Simulation summary

r²SCAN+U gives Fe3(PO4)2(OH)3 in Pbcn, No. 60 a ΔH_f of -1.87 eV/atom.
r²SCAN gives intermetallic Ta4NbRu in P4/mmm, No. 123 a ΔH_f of -0.21 eV/atom.
r²SCAN gives Na3CeCr2Se6 (sodium cerium chromium selenide) in C2/m, No. 12 a ΔH_f of -1.34 eV/atom.
r²SCAN+U predicts that Cu2MnCr3O8 (copper manganese chromium oxide) in R-3m, No. 166 has a ΔH_f of -1.86 eV/atom.